Calculated properties

Si substituting for Al at the Σ9 (221)[1-10] symmetric tilt grain boundary in CsCl-type NiAl (substituting for Al 0.2 Å from the boundary plane, one solute atom per 0.74 nm²) was studied in DFT-r2SCAN (remark: not checked against measurements), where its ΔE_seg from a substitutional site in bulk NiAl (negative = attractive) equals -0.42 eV.